GFN1-xTB (tight binding) run on CSi3 [P3m1] finished: V/N = 16.3 Å3/atom
DFT (LDA) run on SnVS2Se2, isolated sheet (remark: doubtful) finished: maximum local spin moment = 0.202 μB